Calculations on beryllium at the gallium position in ZnInGaO4 in R3m (ordered approximant, net defect charge -1 e, 1×10²⁶ defects/m³, e-ph scattering omitted) with HSE06 (partly with r2SCAN force constants) + T-matrix and Boltzmann transport (remark: the same calculation in r2SCAN missed its lab check on dopants that give free carriers; the real, disordered material conducts heat much less well) yield an average phonon-defect relaxation rate 1/τ at 1.5 THz, mass mismatch only of 0.34 ns⁻¹ and an average phonon-defect relaxation rate 1/τ at 4 THz, mass mismatch only of 3.6 ns⁻¹. Calculations on N on O's site in wurtzite ZnO in P63mc (neutral, 1 unpaired electron, 1e20 defects/cm³) with r2SCAN + T-matrix and Boltzmann transport (remark: this method missed its lab check; leaves out scattering by the defect's spin or reorientation; the change in the bonds probably reaches beyond the atoms calculated) yield an average phonon-defect relaxation rate 1/τ at 1.5 THz, mass mismatch only of 0.00073 ns⁻¹, an average phonon-defect relaxation rate 1/τ at 2 THz, mass mismatch only of 0.0022 ns⁻¹, an average phonon-defect relaxation rate 1/τ at 3 THz, mass mismatch only of 0.018 ns⁻¹ and an average phonon-defect relaxation rate 1/τ at 4 THz, mass mismatch only of 0.016 ns⁻¹.